Computed values

compound; system; method; remark; oxygen-17 quadrupolar coupling C_Q [MHz]
amorphous InGaZnO4 (cooled at 270 K/ps); O atom (bonded to 1 In and 3 Ga at 1.86 to 2.62 Å), defect-free, quenched sample 4; LAK on r²SCAN geometries; "such values missed their lab check; a learned potential made the glass; the sign means little, as η is near 1"; -3.26